First-principles data

We ran PW6B95-D3(BJ)//ωB97X-D3(BJ) on the gas-phase reaction Ru(dmpd)2 + SiH(NH2)3 → RuH(dmpd) + Si(NH2)3(CH(C(CH2)(CH3))2) (second reactant: a molecular model of a hydride on nitride; surface modeled: silicon nitride; dmpd: 2,4-dimethylpentadienyl) (remark: not checked against measurements) and found that its enthalpy change of the reaction at 298 K is 241.3 kJ mol⁻¹.
When the gas-phase reaction RhCl₃ + HBr → RhBrCl₂ + HCl is calculated with r2SCAN-D4//ωB97X-D3(BJ) (remark: the same calculation in ωB97M-V missed its lab check on transition metals' reaction enthalpies; a ground state's spin is unsure), the enthalpy change of the reaction at 298 K is -23.3 kJ mol⁻¹.
We ran CCSD(T)//ωB97X-D3(BJ) on the gas-phase reaction GeCl₄ + PH₃ → GeCl₃PH₂ + HCl and found that its enthalpy change of the reaction at 298 K is 25.6 kJ mol⁻¹.
We ran PW6B95-D3(BJ)//ωB97X-D3(BJ) on the gas-phase ligand exchange Mo(CH2CHCH2)4 + SiH2Cl2 → Mo(CH2CHCH2)3Cl + SiH2ClCH2CHCH2 (remark: not checked against measurements) and found that its enthalpy change of the reaction at 298 K is 30.6 kJ mol⁻¹.
We ran PBE0-D3(BJ)//ωB97X-D3(BJ) on the gas-phase abstraction Rh(EtCp)(cod) + OH → Rh(cyclo[C(CHCH3)CHCHCHCH])(cod) + H2O (cod: 1,5-cyclooctadiene) (remark: the same calculation in ωB97M-V missed its lab check on transition metals' reaction enthalpies) and found that its enthalpy change of the reaction at 298 K is -124.9 kJ mol⁻¹.
We ran r2SCAN-D4//ωB97X-D3(BJ) on the gas-phase ligand exchange V(N(CH3)2)4 + AlCl3 → V(N(CH3)2)3Cl + Al(N(CH3)2)Cl2 (remark: not checked against measurements) and found that its enthalpy change of the reaction at 298 K is -29.0 kJ mol⁻¹.
We ran r2SCAN-D4//ωB97X-D3(BJ) on the gas-phase oxidative addition Ru(Me-amd)2(CO) + CH3OH → RuH(Me-amd)2(CH3O)(CO) (Me-amd: N,N'-dimethylacetamidinate) (remark: the same calculation in ωB97M-V missed its lab check on transition metals' reaction enthalpies; the path may end in a higher isomer of the product) and found that its enthalpy change of the reaction at 298 K is -4.9 kJ mol⁻¹.
When the gas-phase reaction W(CH₃)₆ + HCl → W(CH₃)₅Cl + CH₄ is calculated with ωB97M-V//ωB97X-D3(BJ) (remark: this method missed its lab check on transition metals' reaction enthalpies), the enthalpy change of the reaction at 298 K is -153.0 kJ mol⁻¹, the ΔrG(100 °C, 1 bar) is -151.5 kJ mol⁻¹, the ΔrG(200 °C, 1 bar) is -150.7 kJ mol⁻¹, the ΔrG(300 °C, 1 bar) is -149.6 kJ mol⁻¹ and the ΔrG(400 °C, 1 bar) is -148.3 kJ mol⁻¹.